{"formula": "SrHgAs2O7", "sg": "P-1", "xc": "r2SCANh", "calculated widest DOS gap near the Fermi level EF [eV]": 2.908, "calculated electronic gap between occupied and empty levels [eV]": 2.908}
{"formula": "ordered InTe0.5Se0.5 (11-20) surface", "sg": "R-3m", "case": "8.5 Å film", "xc": "WC", "remark": "doubtful", "WF [eV]": 4.32}
{"formula": "ordered GaP0.6As0.4", "sg": "Imm2", "case": "neutral P vacancy (VP) (site 2 of 2), 50-atom cell, from the pure elements", "xc": "DFT-HSE06", "remark": "doubtful: it includes the strain energy of another functional's geometry", "E_form [eV]": 3.90}
{"formula": "Y2AgSe (110) surface", "sg": "Cmcm", "case": "7.8 Å film", "xc": "DFT-HSE06", "mean density of states in a window of roughly ±0.2 eV centred on EF [states/eV per atom]": 0.602}
{"formula": "CrSnO2", "sg": "P63/mmc", "case": "Cu substituting for Cr (CuCr), 1 in 8", "xc": "r2SCAN+rVV10", "largest local magnetic moment (spin contribution) [μ_B]": 2.619}
{"formula": "RhCuSe4", "sg": "P2/m", "case": "Fe substituting for Cu (FeCu), 1 in 4", "xc": "DFT-r2SCAN", "substitutional energy [eV]": 0.07}
{"formula": "Mg2TeCl2", "sg": "R-3m", "case": "Sb substituting for Te (SbTe), 1 in 7", "xc": "HSE06+D3(BJ)", "remark": "doubtful: a missing or small moment may come from starting with too little spin, or none", "calculated widest DOS gap near the Fermi level EF [eV]": 1.405, "net μ_spin per cell [μ_B]": 0.000, "largest local magnetic moment (spin contribution) [μ_B]": 0.000}
{"formula": "RuFeAl2", "sg": "Fm-3m", "case": "Ge substituting for Al, 1 in 16", "xc": "DFT-r2SCAN", "remark": "doubtful: the cells may differ in a second way, such as a distortion that only some of them made, so their differences needn't come from the stated change", "mean density of states in a window of roughly ±0.4 eV centred on EF [states/eV per atom]": 0.438, "near-EF spin polarization [%]": -16.95, "net μ_spin per cell [μ_B]": 7.464, "largest local magnetic moment (spin contribution) [μ_B]": 2.391}